{"compound": "Zn2Cd4SSe5", "space_group": "#156", "method": "GGA-PBEsol", "remark": "without LO-TO splitting", "maximum zone-center phonon frequency (no LO-TO splitting) [cm⁻¹]": 310}